Computed values

reaction CH₃CH₂OH* + I* → CH₃CH₂O* + HI* on the Mo(110) surface; rev-vdW-DF2 (remark: not checked against measurements); ΔE of reaction with adsorbates at infinite separation 0.84 eV
elementary step Ru(CH₂CHCHCH)* + * → Ru* + CH₂CHCHCH* on Ru(10-15); RPBE//rev-vdW-DF2 (remark: this method puts whole depositions too far uphill); ΔE of reaction with adsorbates at infinite separation 0.69 eV
amorphous SiO₂ surface bearing 4.1 OH groups per nm², reaction O-[C3H9Si]* + Hf(OiPr)4 → O-Hf(OiPr)3* + [C3H9Si]OiPr (Hf(OiPr)4 = tetraisopropoxohafnium) at a full inhibitor layer of (dimethylamino)trimethylsilane (bound by SiMe3(NMe2) + H* → SiC3H9* + C2H7N; 2.8 per nm²), less one molecule per cell,, surface cell area 1.45 nm²; rev-vdW-DF2//r2SCAN+rVV10 (remark: not checked against measurements; one patch of a glass that a learned potential made; the slab has a lower form); E(adsorbed products) − E(separated reactants) -0.42 eV; reaction energy from the separated reactants to the separated products -0.50 eV